Simulation summary

Formula, Symmetry, Theory, Computed band-gap energy [eV]
In4AlP2Sb3, R3m, DFT (PBEsol), 0.00